DFT results

WMoN2 (Pmm2) by r2SCAN -> density of states within about 0.2 eV of the Fermi energy 0.519 states/eV per atom, mean magnitude of the group velocity on the Fermi surface 5.561 10⁵ m/s
Hf2NbN3 (Cmcm) by PET-OMAD-S (machine-learned potential) -> formation enthalpy -1.70 eV/atom
scandium indium aluminum oxide ScInAl$_2$O$_6$ (R3, no. 146) by PBEsol -> isotropic shear modulus μ (Hill approximation) 98.04 GPa, Hill-averaged Young's modulus 253.7 GPa, elastic modulus C$_{11}$ 363.9 GPa, elastic modulus C$_{12}$ 164.2 GPa, elastic modulus C$_{13}$ 124.0 GPa
YNiPdAl$_3$ intermetallic (P6$_3$/mmc, no. 194) by PBE -> computed bandgap 0.00 eV
SnSi$_2$CGe$_2$ (P3m1, no. 156), -3% strain along [0001], no Poisson relaxation by PBEsol (remark: doubtful) -> density of states within about 0.4 eV of the Fermi energy 0.132 states/eV per atom
In$_2$B$_2$P$_3$Sb (Amm2, no. 38) by PBEsol -> mass density 5.072 g cm⁻³, average distance from each atom to its closest neighbor 2.178 Å, a 3.295 Å, lattice constant b 7.923 Å, c-axis lattice parameter 11.69 Å, B-site bond length averaged over the 4 nearest neighbours 2.099 Å
Hf$_3$Zr$_2$S$_5$Te$_5$ (P3m1, no. 156), +1.5% (0001) biaxial strain, out-of-plane dimension fixed by r2SCAN+D3(BJ) (remark: doubtful) -> density of states within about 0.4 eV of the Fermi energy 0.139 states/eV per atom
SnSi$_2$O$_6$ (C2, no. 5), uniaxially strained by +2% along [001] by PBEsol -> total energy per atom referenced to zero strain 0.865 meV atom⁻¹, σ (uniaxial, tension positive) 1.204 GPa